Calculated properties

1. Ag2BaGeS4 (space group I-42m): HSE06+D3 ΔHf -0.94 eV/atom